Crystal; Symmetry; Method; Total magnetic moment per atom [μ_B/atom]
La5IrPb3; P63/mcm; GGA-PBE; 0.00
LuCsSe2; P-6m2; r2SCAN+rVV10; 0.00
GaY; Pnma; r²SCAN; 0.12
PbBeF4; Cmcm; HSE06+D3; 0.00